crystal	system	functional	remark	⁷¹Ga quadrupolar coupling constant C_Q [MHz]	asymmetry parameter η of the electric field gradient tensor
low-density amorphous structure of InGaZnO4 at 4.75 grams per cubic centimetre	Ga atom (bonded to 4 O; to 5 O without the defect; 3.73 Å from the defect) at interstitial H (charge +1; as a hydroxyl; nearest metals Ga at 2.5 Å, In at 2.8 Å, In at 2.9 Å, In at 3.0 Å and In at 3.0 Å)	r2SCAN meta-GGA	such values missed their lab check; a learned potential made the glass; includes a lasting rearrangement of the glass	-14.0	0.46